Calculated properties

r²SCAN gives Li3 Ni1 S8 in #148 a ⟨ε2^inter⟩ (λ = 800–2500 nm) of 13.3, a mean absorption cross section per unit volume of a small sphere in water at wavelengths from 700 to 1350 nm of 14.3 μm² per μm³ and a mean absorption cross section per unit volume of a small sphere in water at wavelengths from 400 to 700 nm of 22.8 μm² per μm³.
r²SCAN predicts that Ge3 Y1 in #63 has a ⟨ε2^inter⟩ (λ = 800–2500 nm) of 42.1, a mean absorption cross section per unit volume of a small sphere in water at wavelengths from 700 to 1350 nm of 3.1 μm² per μm³ and a mean absorption cross section per unit volume of a small sphere in water at wavelengths from 400 to 700 nm of 14.9 μm² per μm³.
r²SCAN gives Ba2Ti2O5 in P4/mmm a ⟨ε2^inter⟩ (λ = 800–2500 nm) of 13.2, a mean absorption cross section per unit volume of a small sphere in water at wavelengths from 700 to 1350 nm of 19.2 μm² per μm³ and a mean absorption cross section per unit volume of a small sphere in water at wavelengths from 400 to 700 nm of 14.8 μm² per μm³.
r²SCAN gives Sc4Si7 in P-6m2 a ⟨ε2^inter⟩ (λ = 800–2500 nm) of 50.4, a mean absorption cross section per unit volume of a small sphere in water at wavelengths from 700 to 1350 nm of 4.1 μm² per μm³ and a mean absorption cross section per unit volume of a small sphere in water at wavelengths from 400 to 700 nm of 13.1 μm² per μm³.
r²SCAN predicts that Cr3 S8 Sn1 in #166 has a ⟨ε2^inter⟩ (λ = 800–2500 nm) of 11.0, a mean absorption cross section per unit volume of a small sphere in water at wavelengths from 700 to 1350 nm of 10.3 μm² per μm³ and a mean absorption cross section per unit volume of a small sphere in water at wavelengths from 400 to 700 nm of 9.7 μm² per μm³.
r2SCAN+rVV10 predicts that ScHf3S6 in C2/m has a ⟨ε2^inter⟩ (λ = 800–2500 nm) of 5.6, a mean absorption cross section per unit volume of a small sphere in water at wavelengths from 700 to 1350 nm of 16.5 μm² per μm³ and a mean absorption cross section per unit volume of a small sphere in water at wavelengths from 400 to 700 nm of 17.8 μm² per μm³.
r²SCAN predicts that Os1 Ti1 W2 in #216 has a ⟨ε2^inter⟩ (λ = 800–2500 nm) of 59.0, a mean absorption cross section per unit volume of a small sphere in water at wavelengths from 700 to 1350 nm of 2.0 μm² per μm³ and a mean absorption cross section per unit volume of a small sphere in water at wavelengths from 400 to 700 nm of 9.9 μm² per μm³.
r²SCAN gives Ca3LaIr in Pm-3m a ⟨ε2^inter⟩ (λ = 800–2500 nm) of 25.0, a mean absorption cross section per unit volume of a small sphere in water at wavelengths from 700 to 1350 nm of 7.7 μm² per μm³ and a mean absorption cross section per unit volume of a small sphere in water at wavelengths from 400 to 700 nm of 18.8 μm² per μm³.
r2SCAN+rVV10 gives Bi7Te in R-3m a ⟨ε2^inter⟩ (λ = 800–2500 nm) of 48.2, a mean absorption cross section per unit volume of a small sphere in water at wavelengths from 700 to 1350 nm of 1.7 μm² per μm³ and a mean absorption cross section per unit volume of a small sphere in water at wavelengths from 400 to 700 nm of 7.4 μm² per μm³.
r²SCAN gives Al3 Cu9 Ge1 in #176 a ⟨ε2^inter⟩ (λ = 800–2500 nm) of 33.4, a mean absorption cross section per unit volume of a small sphere in water at wavelengths from 700 to 1350 nm of 3.8 μm² per μm³ and a mean absorption cross section per unit volume of a small sphere in water at wavelengths from 400 to 700 nm of 17.7 μm² per μm³.
r²SCAN predicts that Na3IrB in P4/nmm has a ⟨ε2^inter⟩ (λ = 800–2500 nm) of 6.3, a mean absorption cross section per unit volume of a small sphere in water at wavelengths from 700 to 1350 nm of 10.9 μm² per μm³ and a mean absorption cross section per unit volume of a small sphere in water at wavelengths from 400 to 700 nm of 63.4 μm² per μm³.
r²SCAN predicts that Na4PtIn in P63/mmc has a ⟨ε2^inter⟩ (λ = 800–2500 nm) of 12.9, a mean absorption cross section per unit volume of a small sphere in water at wavelengths from 700 to 1350 nm of 7.0 μm² per μm³ and a mean absorption cross section per unit volume of a small sphere in water at wavelengths from 400 to 700 nm of 55.6 μm² per μm³.